AgAlO2 (Pna21), Co substituting for Al, 1 in 8
functional: PBEsol
net magnetic moment of the simulation cell (spin only): 4.074 μ_B
highest spin magnetic moment among all atomic sites: 2.715 μ_B

orthorhombic Ba₂AgZn₃Sb₄ (barium silver zinc antimonide) (C222, orthorhombic), Au on the Zn site (AuZn) (4-fold site), 1 of 9 replaced
functional: PBEsol
a-axis length: 7.024 Å
cell length b: 6.990 Å
c: 10.44 Å
average distance from the dopant site to its 4 nearest neighbors: 2.874 Å
relative change in volume per atom: -0.052 %

trigonal Hf₅TaC₂ (hafnium tantalum carbide) (P3m1, trigonal)
functional: r2SCAN
heat of formation: -0.52 eV atom⁻¹

γ-Ge₃N₄, Rh on the Ge site (RhGe) (4-fold site), 1 of 12 replaced
functional: r²SCAN+D3(BJ)-ATM
substitution energy E_sub: 3.90 eV